DFT results

Task: estimate the HSE06 ΔSCF on r2SCAN+rVV10 geometries result for an O atom (in C2H7O3Ti; bonded to C and Ti, and to Ti of the surface) of the adsorbed product of the step O-Ti(OMe)3* + H2O → O-Ti(OH)(OMe)2* + MeOH (earlier: Ti(OMe)4 monomer binds at O-H and loses OMe as MeOH) on hydroxylated anatase TiO2(001) surface (4.7 terminal OH/nm²) (θ = 0.78 nm⁻²) (remark: its lab check passed, but had no case like this; the real surface's full reconstruction is left out; the product may have lower forms).
Answer: BE(O 1s) relative to E_vac of the surface prior to adsorption (single-line experimental calibration) 537.32 eV and O 1s relative binding energy (substrate line set to zero) 1.56 eV

Task: estimate the HSE06 on r2SCAN+rVV10 geometries result for tetragonal (P42/nmc) HfO2 with Y on 3.12% of the cation sites and P on 3.12% of the cation sites (stress-free, one quasi-random Hf30YPO64 cell) (remark: not checked against measurements).
Answer: highest occupied electronic level measured from that of the polar Pca2_1 structure, with energies lined up at the anions -0.26 eV and ΔE_CBM vs polar Pca21 phase (anion alignment) 0.11 eV